According to PBEsol + Boltzmann transport, Ni<sub>2</sub>AuSn<sub>4</sub> (space group R-3m) (remark: the same calculation in r2SCAN missed its lab check) has a ρ<sub>a</sub>(373 K), phonon-limited of 10.8 uOhm cm, an electrical resistivity due to phonon scattering at 373 K, current along c of 24.0 uOhm cm and an orientationally averaged phonon-limited resistivity at 373 K of 13.2 uOhm cm.